DFT results

r2SCAN+rVV10 gives BaCeAsP [F4̄3m, #216] a net spin moment of 0.00 μB per atom.
HSE06 gives Mg₄GeTe₅ [R3̄m, #166] a calculated minimum direct band gap of 1.84 eV and a calculated band-gap energy (incl. SOC) of 1.05 eV.